We ran r²SCAN ΔSCF on a Ga atom (neighbours O at 1.80, 1.81, 2.03 and 2.03 Å; nearest metal Ga at 2.76 Å; 2.16 Å from the defect) at an O vacancy (charge +2; the missing O was bonded to 3 Ga; nearest metals Ga at 2.2 Å, Ga at 2.3 Å, Ga at 2.3 Å, Ga at 3.4 Å and In at 3.4 Å) in amorphous oxide of In and Ga in the atomic ratio 1:5 (remark: not checked against measurements; a learned potential made the glass; without the cell's charged background, about 0.2 eV higher per unit of positive charge) and found that its Ga 2p core-level binding energy shift relative to the Ga average in the defect-free film is 0.57 eV.